AgP3Se6 [C2]
functional: r2SCAN+SOC
remark: The undoped crystal's own electrons and holes change the coefficient by 10 μV/K or more up to 10¹⁸ per cm³ at 900 K, and the second set's often at heavier doping and lower temperature too. Those values hang on the gap, and on giving electrons and holes the same relaxation time. r2SCAN usually makes a gap too narrow. HSE06 gives these bands a gap of 1.38 eV
undoped carriers of each sign (600 K): 3.6e+15 per cm³
undoped carriers of each sign (900 K): 2.3e+17 per cm³

As4Cd2GeSn [I-4], valence-band holes
functional: HSE06+SOC
Seebeck coefficient at 600 K (doping 1e+18 per cm³): 461 μV/K
Seebeck coefficient at 600 K (doping 1e+19 per cm³): 329 μV/K
Seebeck coefficient at 600 K (doping 1e+20 per cm³): 172 μV/K
Seebeck coefficient at 600 K (doping 1e+21 per cm³): 73 μV/K

monoclinic double perovskite CoO6Sr2W, at 300 K
functional: r2SCAN+U
frequency below which heat is carried (50%): 58 cm-1
frequency below which heat is carried (90%): 308 cm-1

Co3Mg2O8 [P-1]
functional: r2SCAN+U
isochoric specific heat at 298 K: 0.635 J/(g K)

Gd3GaO6 [Cmc21], at 600 K
functional: DFT (r2SCAN)
lattice thermal conductivity (a): 2.6 W/(m K)
lattice thermal conductivity (b): 2.2 W/(m K)
lattice thermal conductivity (c): 3.2 W/(m K)

Ca3NiMnO6 [R-3c], at 600 K
functional: r2SCAN+U
lattice thermal conductivity (a): 2.3 W/(m K)
lattice thermal conductivity (b): 2.3 W/(m K)
lattice thermal conductivity (c): 3.5 W/(m K)

AsO4Pr [I4_1/a], at 300 K
functional: DFT (r2SCAN)
lattice thermal conductivity within one 100 nm grain (a): 6.0 W/(m K)
lattice thermal conductivity within one 100 nm grain (b): 6.0 W/(m K)
lattice thermal conductivity within one 100 nm grain (c): 4.4 W/(m K)

Be2H2PRb [Cmcm]
functional: DFT (r2SCAN)
highest phonon frequency: 1454 cm-1
highest longitudinal phonon frequency at gamma: 1449 cm-1
mean phonon frequency: 595 cm-1
Debye temperature of the mean phonon frequency: 1141 K
widest phonon gap: 405 cm-1
zero point energy: 110.6 meV/atom

AgCdCuS4Si [I-4]
functional: r2SCAN+SOC
remark: The undoped crystal's own electrons and holes change the coefficient by 10 μV/K or more up to 10¹⁸ per cm³ at 900 K, and the second set's often at heavier doping and lower temperature too. Those values hang on the gap, and on giving electrons and holes the same relaxation time. r2SCAN usually makes a gap too narrow. HSE06 gives these bands a gap of 2.10 eV
undoped conductivity over relaxation time (900 K): 0.0045 ×10¹⁸ per Ω m s

Ba2O8P2Pd [C2/m]
functional: r2SCAN+SOC
remark: The holes are so heavy that they may hop rather than move in bands, which the calculation assumes
undoped conductivity over relaxation time (best conducting, 900 K): 0.00041 ×10¹⁸ per Ω m s
undoped conductivity over relaxation time (second, 900 K): 3.1e-06 ×10¹⁸ per Ω m s
undoped conductivity over relaxation time (third, 900 K): 1.4e-06 ×10¹⁸ per Ω m s

thortveitite-type As2Ca2O7
functional: hybrid DFT (HSE06)
electronic permittivity: 2.77
refractive index: 1.67
birefringence: 0.038
reflectance below the gap: 0.062
electronic polarisability: 14.0 Å³ per formula unit

BaPdSi3 [I4mm]
functional: DFT (r2SCAN)
vibrational free energy (50 K): 34 meV/atom
vibrational free energy (100 K): 31 meV/atom
vibrational free energy (200 K): 13 meV/atom
vibrational free energy (298 K): -14 meV/atom
vibrational free energy (600 K): -142 meV/atom
vibrational free energy (1000 K): -370 meV/atom